PET-OMAD, anharmonic (SCPH), on a structure that the potential relaxed and DFT didn't run on Al2 C3 Zr5 in R-3m, temperature: 300 finished: lowest static frequency in the superlattice at 300 K by SCPH in a learned potential = 34 cm⁻¹, static frequency of the softest mode that doubles the cell at 300 K by SCPH in a learned potential = 34 cm⁻¹, anharmonicity σ, with zero-point motion, at 300 K by SCPH in a learned potential = 0.17, vibrational free energy at 300 K by SCPH in a learned potential = 23.0 meV per atom, temperature from which it is stable by SCPH in a learned potential = 0.0 K, anharmonicity σ, without zero-point motion, at 300 K by SCPH in a learned potential = 0.16